Within PBEsol, monoclinic ordered Hf$_{0.8}$Zr$_{0.2}$S$_2$ [C2/m, no. 12] is found to have a ⟨d$_{NN}$⟩ (S site, 4-fold coordination) of 2.673 angstrom.

monoclinic MgCdZn$_2$S$_4$ [Cm, no. 8] was studied in PBEsol, where its ⟨d$_{NN}$⟩ (S site, 4-fold coordination) equals 2.407 angstrom.

Within PBEsol, monoclinic ordered Cd$_{0.25}$Zn$_{0.75}$S [Pm, no. 6] is found to have a ⟨d$_{NN}$⟩ (S site, 4-fold coordination) of 2.372 angstrom.

monoclinic ordered Mg$_{0.5}$Zn$_{0.5}$S [Cm, no. 8] was studied in r²SCAN, where its ⟨d$_{NN}$⟩ (S site, 4-fold coordination) equals 2.393 angstrom.